Calculated properties

r²SCAN+D4 predicts that LiLa2CuO2S2 [P-4m2, tetragonal] (-1.6% (100) biaxial strain) has a lowest optical phonon at the zone centre (negative if imaginary) of 77.20 cm⁻¹, a mean electronic relative permittivity of 5.855 and a long-wavelength refractive index (mean over directions) of 2.420.